First-principles data

| compound | space group | theory | E_form [eV atom⁻¹] |
|---|---|---|---|
| NaB2CN | Pbcm, no. 57 | r2SCAN | -0.67 |